Computed values

HSE06 on r²SCAN geometries run on ZnSe (F-43m), slip by 1/6[11-2] on (111), in the glide set, with 10×10²⁰ free holes per cm³ (remark: not checked against measurements) finished: unstable stacking fault energy γ_usf with relaxation only normal to the slip plane = 590 mJ/m², generalized stacking fault energy (GSFE) at the end of the slip path, relaxed only normal to the fault plane = 11.2 mJ/m²
PBEsol on r²SCAN geometries run on ZnS (P63mc), slip by 1/3[-1-123] on (11-22), between atomic planes 1.22 Å apart (remark: not checked against measurements) finished: unstable stacking fault energy γ_usf with relaxation only normal to the slip plane = 1324 mJ/m²
r²SCAN run on Ge (Fd3̄m), shear displacement of 1/2[11̄0] across the (111) slip plane, shuffle set, 3% tensile strain normal to the slip plane, including work against the constant normal stress (remark: not checked against measurements) finished: unstable stacking-fault energy, also relaxed sideways = 1361 mJ/m², position of the unstable stacking fault as a fraction of the slip vector (normal and lateral relaxation) = 0.5
LDA on r²SCAN geometries run on Si (P6₃/mmc), shear displacement of 1/3[21̄1̄0] across the (0001) slip plane, shuffle set (remark: not checked against measurements) finished: unstable stacking fault energy γ_usf with relaxation only normal to the slip plane = 1659 mJ/m²
PBEsol on r²SCAN geometries run on NiSi₂ (Fm3̄m), shear displacement by [100] across the (001) plane, 1.31 Å between the planes across the cut, 3% out-of-plane compressive strain, constant-stress enthalpy including the work done against the normal load (remark: not checked against measurements) finished: unstable stacking-fault energy, also relaxed sideways = 1580 mJ/m²
LDA on r²SCAN geometries run on Pd (Fm-3m), slip by 1/6[11-2] on (111), under 3% tensile strain along the plane's normal, counting the work against that constant stress (remark: not checked against measurements) finished: unstable stacking fault energy γ_usf with relaxation only normal to the slip plane = 211 mJ/m², generalized stacking fault energy (GSFE) at the end of the slip path, relaxed only normal to the fault plane = 147 mJ/m²
HSE06 on r²SCAN geometries run on ZnTe (F4̄3m), shear displacement of 1/2[11̄0] across the (110) slip plane (remark: not checked against measurements) finished: unstable stacking fault energy γ_usf with relaxation only normal to the slip plane = 830 mJ/m²
r²SCAN run on CuZn (Pm3̄m), shear displacement by [001] across the (100) plane (remark: not checked against measurements) finished: unstable stacking fault energy γ_usf with relaxation only normal to the slip plane = 1145 mJ/m², u_max/u_slip on the γ-line, with relaxation only perpendicular to the slip plane = 0.5, theoretical shear strength from the maximum slope of the γ-surface slip path, with relaxation only perpendicular to the slip plane = 12.87 GPa
r²SCAN run on InAs (F4̄3m), shear displacement of 1/6[112̄] across the (111) slip plane, glide-set plane, 2% in-plane biaxial tension (remark: not checked against measurements) finished: unstable stacking fault energy γ_usf with relaxation only normal to the slip plane = 965 mJ/m², u_max/u_slip on the γ-line, with relaxation only perpendicular to the slip plane = 0.5, theoretical shear strength from the maximum slope of the γ-surface slip path, with relaxation only perpendicular to the slip plane = 12.22 GPa, generalized stacking fault energy (GSFE) at the end of the slip path, relaxed only normal to the fault plane = 40.0 mJ/m²
r²SCAN run on InSb (F4̄3m), shear displacement of 1/6[112̄] across the (111) slip plane, glide set, ε_⊥ = −3% (tension positive), work against the corresponding fixed normal stress included (remark: not checked against measurements) finished: unstable stacking fault energy γ_usf with relaxation only normal to the slip plane = 1005 mJ/m², u_max/u_slip on the γ-line, with relaxation only perpendicular to the slip plane = 0.5, theoretical shear strength from the maximum slope of the γ-surface slip path, with relaxation only perpendicular to the slip plane = 12.34 GPa, generalized stacking fault energy (GSFE) at the end of the slip path, relaxed only normal to the fault plane = 42.9 mJ/m²
r²SCAN run on CdTe (F-43m), slip by 1/2[1-10] on (111), in the shuffle set, with 10×10²⁰ free holes per cm³ (remark: not checked against measurements) finished: unstable stacking-fault energy, also relaxed sideways = 390 mJ/m², position of the unstable stacking fault as a fraction of the slip vector (normal and lateral relaxation) = 0.5
r²SCAN run on Cu₃Ge (Pmmn), shear displacement by [010] across the (001) plane, slip between neighbouring atomic layers 1.48 Å apart, cell setting with b < c < a (remark: not checked against measurements) finished: unstable stacking fault energy γ_usf with relaxation only normal to the slip plane = 1246 mJ/m², u_max/u_slip on the γ-line, with relaxation only perpendicular to the slip plane = 0.5, theoretical shear strength from the maximum slope of the γ-surface slip path, with relaxation only perpendicular to the slip plane = 11.13 GPa
HSE06 on r²SCAN geometries run on CdSe (F-43m), slip by 1/6[11-2] on (111), in the glide set (remark: not checked against measurements) finished: unstable stacking fault energy γ_usf with relaxation only normal to the slip plane = 559 mJ/m², generalized stacking fault energy (GSFE) at the end of the slip path, relaxed only normal to the fault plane = 1.8 mJ/m²
RPBE on r²SCAN geometries run on HfB₂ (P6/mmm), shear displacement by [0001] across the (112̄0) plane, glide plane in the 1.57 Å interlayer gap (remark: not checked against measurements) finished: unstable stacking-fault energy, also relaxed sideways = 3205 mJ/m²
LDA on r²SCAN geometries run on GaP (F4̄3m), shear displacement of 1/2[11̄0] across the (111) slip plane, shuffle set, 3% tensile strain normal to the slip plane, including work against the constant normal stress (remark: not checked against measurements) finished: unstable stacking-fault energy, also relaxed sideways = 1336 mJ/m²
PBEsol on r²SCAN geometries run on RhAl (Pm-3m), slip by [001] on (110), under 2% tensile biaxial strain in the plane (remark: not checked against measurements; the true top may lie between two points) finished: unstable stacking-fault energy, also relaxed sideways = 901 mJ/m²